{"formula": "dolomite-type BaTi(BO₃)₂", "xc": "r2SCAN+rVV10", "net magnetic moment μ [μ_B/atom]": 0.00}